r²SCAN+rVV10 run on Cs₂CuPSe₄ (space group No. 5) finished: formation enthalpy = -0.78 eV atom⁻¹